crystal, space group, functional, bulk modulus [GPa]
KHI2, "I4/mcm, #140", DFT-PBEsol, 11
CoMnTa4, "I422, #97", DFT-PBEsol, 233
HgCaSrP2, "Cmc21, #36", DFT-PBEsol, 52
HgSr3F8, "Pm-3m, #221", DFT-PBEsol, 80
Ta2VRu3Co3Pt3, P-1, PET-OMat-S (machine-learned potential), 239
In3Na2Br4Cl, "C2/m, #12", PET-MAD-S 1.6 (machine-learned potential), 17
InPtMg, "F-43m, #216", DFT-PBEsol, 92
Al3NiAu2Ti2Hf, "Amm2, #38", MACE-MPA-0 (machine-learned potential), 135